DFT results

At the r2SCAN+U level, orthorhombic Ba16LaCu7PaTe7O48 (space group Cmmm) shows a ΔHf of -2.27 eV atom⁻¹. At the r2SCAN+U level, tetragonal Mg15Ni16PdO32 (space group I4/mmm) shows a ΔHf of -2.05 eV atom⁻¹. According to r2SCAN, trigonal CaCdAlSiAs (space group P3m1) has a ΔHf of -0.50 eV atom⁻¹. At the r2SCAN+rVV10 level, tetragonal Ga2AlAs3 (space group I-4m2) shows a ΔHf of -0.49 eV atom⁻¹. At the r2SCAN level, cubic La4Si3O12 (space group I-43d) shows a ΔHf of -3.50 eV atom⁻¹. At the HSEsol level, monoclinic Mg8Hg23BPS31 (space group Cm) shows a ΔHf of -0.56 eV atom⁻¹. According to r2SCAN, orthorhombic Pt3GaGe5 (space group Imm2) has a ΔHf of -0.36 eV atom⁻¹. According to r2SCAN, orthorhombic Mn3ZnB4 (space group Pmmm) has a ΔHf of -0.31 eV atom⁻¹.